Calculated properties

Within r²SCAN ΔSCF, a Zn atom (neighbours O at 1.95, 1.96 and 2.05 Å; H at 1.64 Å; nearest metal Zn at 2.65 Å; 1.64 Å from the defect) at an O vacancy holding two H (charge +2; as one H on metal and a hydroxyl; the missing O was bonded to 1 Ga and 3 Zn; nearest metals Zn at 1.7 Å, Zn at 2.0 Å, Zn at 2.9 Å, Ga at 3.0 Å and Zn at 3.1 Å) in amorphous Ga-Zn oxide (Ga:Zn = 1:2) (remark: not checked against measurements; a learned potential made the glass; includes a lasting rearrangement of the glass; without the cell's charged background, about 0.2 eV higher per unit of positive charge) is found to have a core-level Zn 2p binding-energy shift (relative to its element's mean in the defect-free film) of 0.90 eV.